Calculated properties

One impact of a neutral 25 eV Ar atom on aminated monoclinic HfO2(001), with 3.8 bridging NH2 and 3.8 bridging OH per nm², after adding 3.8 HF per nm² (incident along the normal, on a line that passes 0.12 Å from F 0.3 Å above the top and 1.94 Å from Hf 0.8 Å below the top, slab at 0 K) was studied in r2SCAN molecular dynamics (remark: not checked against measurements; one trajectory, not a mean), where its exit angle of the reflected Ar (from the normal) equals 16 degrees and its scattering angle of the reflected Ar (from its incident direction) equals 164 degrees.